Computed values

When the (010) surface of Zr2Mo3Si4 (P21/c) (6.7 Å film) is calculated with MACE-MPA-0 (machine-learned potential), the surface energy γ is 2.38 J/m2.

We ran r²SCAN on the KLaNaNbO<sub>5</sub>(1 0 0) surface (P4/nmm, #129) (film thickness 11.5 Å) and found that its surface energy γ is 0.90 J/m2.

We ran HSE06 on the C<sub>2</sub>N<sub>2</sub>Ti<sub>3</sub>V(0 1 0) surface (Cm, #8) (film thickness 4.5 Å) (remark: doubtful: it includes the strain energy of another functional's geometry) and found that its surface energy γ is 3.34 J/m2.

When the AlRu<sub>3</sub>Sc<sub>2</sub>(0 1 0) surface (Cmmm, #65) (film thickness 6.6 Å) is calculated with HSE06 (remark: doubtful: it includes the strain energy of another functional's geometry), the surface energy γ is 2.11 J/m2.